DFT results

We ran DFT-r2SCAN on AuPb2Sr (space group Cmcm, #63) and found that its electronic DOS in a window of about ±0.4 eV centered on the Fermi energy is 0.386 states/eV per atom. We ran DFT-PBEsol on Ta2RhAuCo2Cd2 (space group P-4m2) (1 + 1 superlattice) and found that its ΔHf is 0.0 eV atom⁻¹.